CsNbSe2Te2Tl2 (Fmm2); DFT-LDA (remark: doubtful: it includes the strain energy of another functional's geometry); excess enthalpy over a mechanical mixture of I-42m CsTl2NbTe4 and I-42m CsTl2NbSe4: -19.42 meV/atom
CsNbSe3TeTl2 (Cm); HSE06 hybrid DFT; excess enthalpy over a mechanical mixture of I-42m CsTl2NbTe4 and I-42m CsTl2NbSe4: -5.036 meV/atom